Simulation summary

| formula | case | functional | remark | core-level O 1s binding-energy shift (relative to O bonded to H and C in gaseous iPrOH, after adding the adsorbate-free surface's work function) [eV] |
|---|---|---|---|---|
| bare cubic TaN(100), distorted | O atom (bonded to H and C, and to Ta of the surface) of intact adsorbed iPrOH, coverage 0.65 per nm² | RPBE ΔSCF on r2SCAN+rVV10 geometries | not checked against measurements; the thin slab distorts; the surface is metastable, as it has a lower form; the slab is probably too thin, so it may be 0.4 eV off | -0.97 |